Calculated properties

At the r2SCAN+SOC level, holes in BaMg5Sb4 (space group P-3m1) (remark: The undoped crystal's own electrons and holes change the coefficient by 10 μV/K or more up to 10¹⁸ per cm³ at 600 K and up to 10¹⁹ at 900 K, and the second set's often at heavier doping and lower temperature too. Those values, of which some even have their sign reversed, hang on the gap, and on giving electrons and holes the same relaxation time. r2SCAN usually makes a gap too narrow. HSE06 gives these bands a gap of 0.65 eV) shows a Seebeck coefficient at 300 K (doping 1e+18 per cm³) of 364 μV/K, a Seebeck coefficient at 300 K (doping 1e+19 per cm³) of 183 μV/K, a Seebeck coefficient at 300 K (doping 1e+20 per cm³) of 75 μV/K and a Seebeck coefficient at 300 K (doping 1e+21 per cm³) of 19 μV/K.